When Nb2Pt9Ga (P4/mmm) is calculated with r2SCAN, the Ga quadrupolar coupling constant CQ (absolute value) is 4.89 MHz and the frequency of the uppermost Ga NQR line is 2.45 MHz. When monoclinic Br4 Ce1 Pu1 (P2/m) is calculated with r2SCAN+rVV10, the shortest Pu–Br bond length is 2.97 Å and the shortest Ce–Br bond length is 2.99 Å.